Simulation summary

compound, space group, system, theory, result
Au3 Sn2, No. 164, -, r2SCAN meta-GGA, Vzz at the Sn nucleus 10.4 ×10²¹ V/m²; ηQ(Sn) 0.00
Mn1 O6 Po1 Sr1, No. 149, -, r2SCAN meta-GGA, nearest-neighbour Mn–O distance 1.90 Å; nearest-neighbour Po–O distance 2.05 Å; nearest-neighbour Sr–O distance 2.54 Å
CsZnSbSe3, P21/m, -, r2SCAN+rVV10, Vzz at the Cs nucleus -6.22 ×10²¹ V/m²; ηQ(Cs) 0.74; magnitude of e²qQ/h at the Cs site 0.516 MHz; highest nuclear quadrupole resonance frequency of cesium 0.104 MHz; Vzz at the Zn nucleus 1.15 ×10²¹ V/m²; ηQ(Zn) 0.93
Nb1 Ni1 V1, No. 38, -, r2SCAN meta-GGA, density of states at the Fermi level 0.89 per eV per atom
P2 Sc6 Se3 Si1, No. 12, -, r2SCAN meta-GGA, avg. Bader vol. (Sc) 11.1 Å³; avg. Bader vol. (Si) 29.2 Å³; avg. Bader vol. (P) 27.8 Å³; avg. Bader vol. (Se) 29.3 Å³
C2 La1 Mn1 Ru1, No. 119, -, r2SCAN meta-GGA, product of resistivity and electron mean free path along the least favourable axis 26.1 ×10⁻¹⁶ Ω m²; spin polarization P of the electric current 6 %
Mn2 Pt1 Ta1, No. 123, -, r2SCAN meta-GGA, average net Bader charge per Ta atom 0.87 e; average net Bader charge per Mn atom 0.36 e; average net Bader charge per Pt atom -1.58 e
Ga1 Ir1 La1, No. 62, 193Ir Mössbauer effect, r2SCAN meta-GGA, Ir isomer shift relative to Ir metal 1.19 mm/s